Calculated properties

According to r²SCAN+rVV10, Cu2ZnFeAl3Te8 (Cmm2) has an E_f of -0.36 eV per atom.